rev-vdW-DF2 gives a 2D sheet of GeSc₂Se₂Te₂ (in-plane strain: -1%, biaxial) (remark: doubtful) a vacuum work function of 5.25 eV.

LDA predicts that a 2D sheet of Cu₃GeSe₄ (remark: doubtful) has a vacuum work function of 5.16 eV.

LDA predicts that a 2D sheet of molybdenum ditelluride (MoTe₂) (+0.75% in-plane uniaxial strain perpendicular to the shortest lattice vector) has a vacuum work function of 4.70 eV.

LDA gives a 2D sheet of titanium disulfide (TiS₂) a vacuum work function of 5.94 eV.